Sr2Ni3RuGe4 (strontium nickel ruthenium germanide) (space group C222, no. 21) was studied in hybrid DFT (HSE06), where its calculated band gap Eg equals 0.0 eV.

The (110) surface of RbKCl2 (space group Fm-3m) (10.8 Å film) was studied in PBEsol+D3, where its calculated band gap Eg equals 4.0 eV.

a Pb4Cd2S3Se3(010) slab (space group C2/m, no. 12) (slab thickness = 6.2 Å) was studied in HISS+SOC (remark: doubtful: the k-points may have missed a band edge, or a crossing of bands), where its calculated band gap Eg equals 0.2 eV.

Within hybrid DFT (HSE06), Ge2Sb4STe7 (space group Pm) is found to have a calculated band gap Eg of 0.5 eV.

Within hybrid DFT (HSE06), a (001) slab of Ti5NbRu6 intermetallic (space group Immm, no. 71) (slab thickness = 6.5 Å) is found to have a calculated band gap Eg of 0.0 eV.

Within optB88-vdW, Ta3V3Rh2 intermetallic (space group R32, no. 155) is found to have a calculated band gap Eg of 0.0 eV.

Within hybrid DFT (HSE06), Zr2InN MAX phase is found to have a calculated band gap Eg of 0.0 eV.

Within hybrid DFT (HSE06), an AuCu3-type YTl3(111) slab (space group Pm-3m, no. 221) (slab thickness = 10.8 Å) is found to have a calculated band gap Eg of 0.0 eV. Experiment gives bulk YTl3 (L1_2, Pm-3m) a band gap of 0 eV (a metal, no gap).

Within HISS, a (110) slab of Ti2MnIn intermetallic (space group P4/mmm, no. 123) (slab thickness = 6.4 Å) is found to have a calculated band gap Eg of 0.0 eV.

CaSnHgO2Cl2 (space group Cm, no. 8) was studied in WC, where its calculated band gap Eg equals 2.1 eV.

Within PBEsol+D3, the (010) surface of BaHOBr (space group Pnma) (6.5 Å film) is found to have a calculated band gap Eg of 4.1 eV.

an UPAs(100) slab (space group P4/nmm, no. 129) (slab thickness = 3.8 Å) was studied in DFT (r2SCAN), where its calculated band gap Eg equals 0.5 eV.

Y3Al3In2N8 (yttrium aluminum indium nitride) (space group P2/m, no. 10) was studied in mBEEF, where its calculated band gap Eg equals 2.4 eV.

CaCu4P2 (space group P2/m) was studied in DFT (PBEsol), where its calculated band gap Eg equals 0.0 eV.

BaCaCdAs2 (barium calcium cadmium arsenide) (space group Cmc2_1, no. 36) was studied in hybrid DFT (HSE06), where its calculated band gap Eg equals 1.3 eV.

Within r2SCAN+D3(BJ)+SOC, the (001) surface of MgY2F8 (space group C2/m) (12.9 Å film) is found to have a calculated band gap Eg of 7.4 eV.